Computed values

DFT (r2SCAN) gives MgZnSe2 (P3m1) (-2% uniaxial strain along [0001]) an energy relative to the unstrained cell of 2.506 meV/atom and a uniaxial stress, positive in tension of -1.562 GPa.
DFT-PBEsol gives Cu₃YGe (P4mm, No. 99) (using the YPt₃Ge cell parameters) a resistivity times mean free path, ρλ (along c) of 11.67 10⁻¹⁶ Ω m².
DFT (r2SCAN) predicts that Au₃Pt (C2/m, No. 12) (biaxially strained by +1.2% in the (001) plane) has a density of states within about 0.2 eV of the Fermi level of 0.350 states/eV per atom, a mean Fermi velocity of 8.472 10⁵ m/s, an energy relative to the unstrained cell of 1.377 meV/atom and a mean in-plane stress, positive in tension of 1.183 GPa.
r2SCAN+D3(BJ) predicts that BiMgCaCl (R3̄m, No. 166) (remark: without LO-TO splitting) has a highest zone-center phonon frequency of 256 cm⁻¹.
DFT (r2SCAN) predicts that Ca₂SrBaO₂Te₂ (P3m1, No. 156) (biaxially strained by +3.6% in the (0001) plane) has a strain normal to the (0001) plane of -3.773 %.
SevenNet-0 (machine-learned potential) gives NiCaN (P4₂/mmc, No. 131) a lowest optical phonon at the zone centre (negative if imaginary) of 92.13 cm⁻¹.
DFT (r2SCAN) gives TiCsO₆Cl (P312, No. 149) (biaxially strained by +1.2% in the (0001) plane) an energy relative to the unstrained cell of 3.397 meV/atom and a mean in-plane stress, positive in tension of 2.890 GPa.
HSEsol predicts that Pt₂Ni (I4/mmm, No. 139) has a calculated band gap of 0.00 eV.